r²SCAN+rVV10 run on dithallium oxide [R-3m], 2D form, 4-layer slab finished: E_vac − E_CBM = 3.8 eV
MACE-MPA-0 (machine-learned potential) run on rock-salt BaO [Fm-3m] finished: volume per atom = 22 Å³ per atom
PBE+D3(BJ) run on SbGaSe2Te [Cm] finished: formation energy from the elements = -0.3 eV per atom
PBE+D3(BJ) run on SbSI [Pnma], neutral Sb vacancy, 24-atom cell, from the pure elements finished: energy of formation = 3.7 eV
PET-OMat-S+D3(BJ) (machine-learned potential) run on arsenous iodide [P-31m], 2D form, 3-layer slab finished: cleavage energy Ecl = 0.2 J/m^2
PBEsol run on HfZrN2 [P4/mmm], neutral N vacancy (next to 4 Hf and 2 Zr), under -0.8% of biaxial strain in the (001) plane, 32-atom cell, from the pure elements finished: energy of formation = 3.6 eV
PBEsol+D3 run on Ga5AlP3N3 [Cm] (remark: doubtful: it includes the strain energy of another functional's geometry) finished: formation energy from the elements = -0.4 eV per atom
BLYP run on Zn4S3O [P-43m] (remark: doubtful: the differences between the cells may be largely numerical noise or rounding) finished: bulk modulus B0 = 76 GPa